Simulation summary

- Cu3TiTe2S2 [Cmm2]: DFT-r2SCAN mean Bader basin volume (Cu) 15.2 Å³, mean Bader basin volume (Ti) 10.1 Å³, mean Bader basin volume (Te) 36.3 Å³, mean Bader basin volume (S) 26.9 Å³
- Mg3Hf5 [Pmm2]: DFT-r2SCAN mean Bader basin volume (Mg) 9.4 Å³, mean Bader basin volume (Hf) 29.8 Å³
- KLaMnTe3 [Cmcm]: r2SCAN+rVV10 mean Bader basin volume (K) 23.0 Å³, mean Bader basin volume (La) 23.3 Å³, mean Bader basin volume (Mn) 16.6 Å³, mean Bader basin volume (Te) 49.8 Å³
- Al2AmTe4 [P4/nbm]: r2SCAN+rVV10 mean Bader basin volume (Al) 8.0 Å³, mean Bader basin volume (Am) 26.0 Å³, mean Bader basin volume (Te) 44.4 Å³